DFT results

1. BN in F-43m, #216, N vacancy complexed with Si substituting for B: hybrid DFT (HSE06) net spin moment (charge +2) 0 μB, net spin moment (charge +1) 1 μB, net spin moment (charge 0) 2 μB, net spin moment (charge -1) 1 μB, net spin moment (charge -2) 0 μB
2. Si-I, H in an interstitial position complexed with a monovacancy: hybrid DFT (HSE06) net spin moment (charge +1) 0 μB, net spin moment (charge 0) 1 μB
3. α-Al2O3 in R-3c, F on O's site next to interstitial O: hybrid DFT (HSE06) (remark: the host may rearrange around F_O–O_i(+1)) net spin moment (charge +1) 0 μB
4. cubic Y2O3 in Ia-3, Ge on Y's site next to interstitial O: hybrid DFT (HSE06) net spin moment (charge +2) 1 μB, net spin moment (charge +1) 0 μB, net spin moment (charge -3) 0 μB
5. monoclinic HfO2 in P21/c, Ba on Hf's site next to Ca on Hf's site: hybrid DFT (HSE06) (remark: the host may rearrange around Ba_Hf–Ca_Hf(0)) net spin moment (charge 0) 0 μB
6. low quartz (O2Si), Ga substituting for Si complexed with As substituting for Si: hybrid DFT (HSE06) net spin moment (charge +1) 1 μB, net spin moment (charge 0) 0 μB, net spin moment (charge -2) 0 μB
7. monoclinic ZrO2 in P21/c, F on O's site next to a vacancy of O: hybrid DFT (HSE06) net spin moment (charge +3) 0 μB, net spin moment (charge +2) 1 μB, net spin moment (charge +1) 0 μB, net spin moment (charge 0) 1 μB, net spin moment (charge -1) 0 μB
8. zinc-blende GaP, N substituting for P: hybrid DFT (HSE06) net spin moment (charge 0) 0 μB
9. hexagonal La2O3 in P-3m1, Ge on La's site next to N on O's site: hybrid DFT (HSE06) (remark: Ge_La–N_O(+6) may not be converged) net spin moment (charge +6) 0 μB
10. InGaZnO4 in P2/m, Li on Zn's site next to a vacancy of O, an ordered alloy: hybrid DFT (HSE06) net spin moment (charge +1) 0 μB, net spin moment (charge -1) 0 μB
11. wurtzite GaN in P63mc, In on Ga's site next to a vacancy of Ga: hybrid DFT (HSE06) (remark: In_Ga–v_Ga(+1) can rearrange into a lower defect; In_Ga–v_Ga can rearrange into a lower defect; another spin is within 0.1 eV) net spin moment (charge +1) 0 μB
12. 4H-CSi, vanadium substituting for Si complexed with S substituting for C: hybrid DFT (HSE06) net spin moment (charge +3) 0 μB, net spin moment (charge +2) 1 μB, net spin moment (charge +1) 2 μB, net spin moment (charge 0) 3 μB
13. monoclinic Ga2O3, Ga vacancy complexed with Sn substituting for Ga: hybrid DFT (HSE06) (remark: Sn_Ga–v_Ga(+2) can rearrange into a lower defect; the host may rearrange around Sn_Ga–v_Ga(+2); Sn_Ga–v_Ga can rearrange into a lower defect) net spin moment (charge +2) 2 μB
14. zinc-blende GeSi, silicon divacancy, compositionally ordered alloy: hybrid DFT (HSE06) (remark: v_Si–v_Si(+1) can rearrange into a lower defect; v_Si–v_Si can rearrange into a lower defect) net spin moment (charge +1) 1 μB
15. β-N4Si3, Ti substituting for Si complexed with Mg substituting for Si: hybrid DFT (HSE06) net spin moment (charge 0) 0 μB, net spin moment (charge -1) 1 μB, net spin moment (charge -2) 0 μB
16. HfO4Zr in Pc, #7, W substituting for Hf complexed with Al substituting for Zr, compositionally ordered alloy: hybrid DFT (HSE06) (remark: some electrons of Al_Zr–W_Hf(-4) may be the host's own) net spin moment (charge -4) 1 μB
17. α-Ge, substitutional In dopant complexed with a substitutional As dopant: hybrid DFT (HSE06) net spin moment (charge 0) 0 μB
18. wurtzite OZn in P63mc, #186, Ga substituting for Zn complexed with Ag substituting for Zn: hybrid DFT (HSE06) net spin moment (charge +1) 1 μB, net spin moment (charge 0) 0 μB
19. cubic O3Sc2, Sc vacancy complexed with Mg substituting for Sc: hybrid DFT (HSE06) (remark: Mg_Sc–v_Sc(+2) can rearrange into a lower defect; the host may rearrange around Mg_Sc–v_Sc(+2); another spin is within 0.1 eV) net spin moment (charge +2) 2 μB
20. bixbyite In2O3 in Ia-3, #206, Ga substituting for In complexed with Al substituting for In: hybrid DFT (HSE06) net spin moment (charge +1) 1 μB, net spin moment (charge 0) 0 μB
21. 2H-Se2W, W vacancy complexed with P substituting for Se: hybrid DFT (HSE06) (remark: P_Se–v_W can rearrange into a lower defect; another spin is within 0.1 eV) net spin moment (charge -1) 2 μB, net spin moment (charge -2) 1 μB
22. 2H-MoS2 in P63/mmc, #194, S vacancy complexed with Cl substituting for S: hybrid DFT (HSE06) (remark: Cl_S–v_S(+1) has its parts in two layers) net spin moment (charge +1) 0 μB
23. rhombohedral perovskite AlLaO3, Mg substituting for Al complexed with Mg substituting for Al: hybrid DFT (HSE06) (remark: the host may rearrange around Mg_Al–Mg_Al(+2)) net spin moment (charge +2) 2 μB
24. wurtzite AlN in P63mc, #186, Sc substituting for Al complexed with O substituting for N: hybrid DFT (HSE06) net spin moment (charge +1) 0 μB, net spin moment (charge 0) 1 μB, net spin moment (charge -1) 0 μB
25. periclase (MgO), H in an interstitial position complexed with N substituting for O: hybrid DFT (HSE06) (remark: N_O–H_i(+4) may not be converged) net spin moment (charge +4) 0 μB